First-principles data

According to HSE, the Ag_{Si} defect in 4H-carborundum (4H polytype, charge 0, spin 3/2, on the hexagonal site of Si, about C3v symmetry, nucleus: Ag with 4 C at 2.14 to 2.15 Å, part of the defect and with the most spin) (remark: transition-metal guests' couplings missed their lab check; the orbital term is left out, and may be large) has a b(¹⁰⁷Ag) (A∥ = a + 2b) of -0.01 MHz.
At the r²SCAN level, cubic BN (F-43m) with a 6.25% C fraction on the N sublattice (5.3×10²¹ cm⁻³) (periodic array of neutral dopants, at the undoped r2SCAN lattice, no spin-orbit coupling) (remark: not checked against measurements) shows a dopant scattering strength for holes 0.47 eV from the band edge at scattering vector 1.23 Å⁻¹, as rms matrix element times cell volume of 77 eV Å³.
According to RPBE ΔSCF on r2SCAN+rVV10 geometries, an I atom (bonded to Ti, and to Ti of the surface; one of 4 alike) of intact adsorbed TiI4 on bare C54-phase TiSi2(001) (coverage 0.64 per nm²) (remark: its lab check passed, but had no case like this; the thin slab distorts; the surface is metastable, as it has a lower form; partly dissociated, with a bond stretched by over 18%) has an E_B(I 3d5/2) (E_F = 0, calibrated to one experimental line) of 619.62 eV.
At the level of a collision-limit estimate on CCSD(T)//PBE0-D3(BJ) with Lindemann falloff, the gas-phase reaction CH3CH2NCH2 → CH2NCH2 + CH3 (remark: not checked against measurements) shows a common logarithm of an upper bound to k in s⁻¹ at 300 °C, N2 bath gas at 100 Pa of -11.3.
According to r2SCAN+rVV10, GaCl3 adsorbed on the clean m-ZrO2(-111) surface (coverage 0.75 per nm², intact) has a shortest Cl-Zr bond length between adsorbate and surface of 2.75 angstrom, a shortest Ga-O bond length between adsorbate and surface of 1.83 angstrom and a largest Δr(Ga–Cl) upon adsorption of 0.197 angstrom.
According to LAK on r2SCAN geometries, a Ga atom (bonded to 5 O at 1.89 to 1.98 Å) in amorphous oxide with a metal composition of In:Ga:Zn = 2:3:1 (defect-free, quenched sample 8) (remark: such values missed their lab check; a learned potential made the glass) has a ⁷¹Ga NMR quadrupolar coupling parameter C_Q of 21.9 MHz.
At the HISS level, F on O's site in amorphous Ga-Zn oxide (Ga:Zn = 1:1) (at an O site originally bonded to Ga at 1.85 Å, Ga at 1.86 Å, Ga at 1.87 Å, Fermi level at the conduction band minimum, against ½F2 and ½O2) (remark: a learned potential made the glass; not checked against measurements; one site in one model) shows a formation energy of the defect in the +1 charge state of 0.48 eV.
According to ωB97X-D3(BJ), the bimolecular gas-phase exchange Ta(CH3)F4 + Al(CH3)3 → Ta(CH3)2F3 + Al(CH3)2F has a distance between the Ta and F atoms of the reacting bond in the first reactant of 1.88 angstrom, a Ta–F Mayer bond order in the first reactant (reacting bond) of 1.02, a Hirshfeld charge of Ta in the first reactant of 0.94 e, a d(Al–C) of the reacting bond in the second reactant of 1.96 angstrom, a MBO of the reacting Al–C bond in reactant 2 of 1.05 and a Hirshfeld (stockholder) charge of aluminum in the second reactant of 0.59 e.
According to HSE, near-interfacial O_i defect in an a-HfO2/a-In2O3 stack (2.4 Å into the amorphous HfO2 from interface 1, bonded to 1 Hf + 2 O at charge +2, bonded to 2 Hf + 2 In at charge -2, Fermi level at the VBM of amorphous In2O3, against O2 molecules) (remark: one site in one model; the defect moves or rebonds away from this site; not checked against measurements) has a formation energy, charge state +1 of -0.25 eV, a formation energy, charge state 0 of 0.52 eV, a formation energy, charge state -1 of 2.56 eV and a formation energy, charge state -2 of 3.56 eV.
According to r2SCAN+rVV10, the reaction HI(g) → I(surface) + 1/2 H2(g) on Ru(10-10) + 6.5 I/nm² (adsorbed on the bare surface) (0.92 nm² cell) (remark: this method missed its lab check; its electronic state is in doubt; r2SCAN+rVV10's magnetism here may be an artefact) has a mean energy change of the reaction on going from zero to this coverage of -2.46 eV.
According to optB88-vdW on rev-vdW-DF2 geometries, an ordered monolayer of the alcohol C8H18O (R-OH → RO* + ½ H2, R = octyl) on pristine RuAl(110) (3.99 molecules per nm², 1 per cell) (remark: not checked against measurements; r2SCAN+rVV10's magnetism here may be an artefact) has an energy of reaction per attached molecule starting from the unfunctionalised substrate and the gas (negative if downhill) of -1.98 eV.
At the r2SCAN+rVV10 level, the band of the Si-Cl stretch of Cl bonded to Si (mixed with the motion of the slab's own bonds; 3 modes per cell) at the reacting site after the step SiH2Cl2(g) → SiH2Cl* + Cl* (at two bonded surface atoms (bare Si and bare Si)) on otherwise H-terminated Si(110) (1.3 nm² cell) (remark: the product may have lower forms) shows a harmonic vibrational frequency of the band's lowest mode of 491 cm⁻¹, a harmonic vibrational frequency of the band's highest mode of 544 cm⁻¹, a harmonic IR band position for out-of-plane polarization of 542 cm⁻¹ and a harmonic vibrational frequency (E ∥ surface) of 528 cm⁻¹.
According to LDA, planar layered-hexagonal ZnS, constrained flat (stress-free) (remark: not checked against measurements) has an energy above the wurtzite phase of 361.6 meV per formula unit.
At the r2SCAN+rVV10 level, the etch step *Al + *NH2 + HF(g) + NH3(g) → *Al-F + NH3(g) + NH3(g) (HF turning NH2 into NH3, with NH3 as the proton's relay) on AlN(10-10), with one NH2 on each top Al and one H on each top N (0.93 nm² cell) shows a Al-F distance in the product between the atoms that were meant to bond of 3.46 Å.
According to LAK on r2SCAN geometries, a Zn atom (neighbours O at 1.92, 1.97 and 2.14 Å; H at 1.61 Å; nearest metal Ga at 2.97 Å; 1.61 Å from the defect) at an O vacancy holding one H (charge -1; as H on metal; the missing O was bonded to 1 In, 1 Ga and 1 Zn; nearest metals Ga at 1.5 Å, Zn at 1.9 Å, In at 2.0 Å, Zn at 3.4 Å and Zn at 3.7 Å) in amorphous oxide with a metal composition of In:Ga:Zn = 2:1:2 (remark: such values missed their lab check; a learned potential made the glass; it may ionize in a larger cell; metals trap two of the electrons, and in HSE06 such forms are almost never as stable as charge +1) has a ⁶⁷Zn NQCC (C_Q) of 28.8 MHz and a η (EFG) of 0.37.
At the r2SCAN+rVV10 level, the reaction P-O + CH3OH → P-OCH3 + H-O of one molecule with one P-O bond in amorphous phosphosilicate with a 1:8 phosphorus-to-silicon atom ratio (represented by Si32P4O74) (at one 1.58 Å bond picked for a low transition state, with the attacked P bonded to 4 O, and the leaving O to 1 P and 1 Si at an angle of 137° to the bond, before the molecule comes) (remark: the glass is a bond-switching model) shows a net charge on the attacked P by Bader partitioning of 3.76 e and an atoms-in-molecules (AIM) net charge of the leaving oxygen of -1.59 e.